Simulation summary

We ran PBEsol ΔSCF on HSE06 geometries on an O atom (bonded to 2 Si at 1.61 to 1.72 Å with an angle of 146°; 3.3 Å from the defect's centre; 0.8 Å into the Si from the interface) at interstitial H (charge -1; 3.1 Å into the Si from the interface) in a stack of SiO2 on Si(001) (model 2) (remark: atoms' shifts narrowly missed their lab check; one small model of the interface) and found that its core-level O 1s binding-energy shift (relative to the same atom without the defect) is -1.00 eV, its initial-state part of the O 1s shift (relative to the same atom without the defect) is -0.86 eV and its final-state (screening) part of the O 1s shift (relative to the same atom without the defect) is -0.14 eV.

We ran LAK ΔSCF on r²SCAN geometries on an O atom (neighbours Ga at 1.91 Å (which has 4 O), Zn at 1.95 Å (4 O), In at 2.17 Å (5 O)) in a-InGaZnO4 (low density, 5.24 g/cc) (quenched structure 1, no defects) (remark: not checked against measurements; a learned potential made the glass) and found that its core-level O 1s binding-energy shift (relative to its element's mean in the defect-free film) is 0.35 eV.